| crystal | case | functional | closest Pd–Mo distance [Å] | ΔE_def(sheet) [eV] |
|---|---|---|---|---|
| isolated Pd atom on free-standing monolayer 1H-MoS2 with one Re-for-Mo substitution | at the top of the penetration barrier | r2SCAN+rVV10 | 2.56 | 6.65 |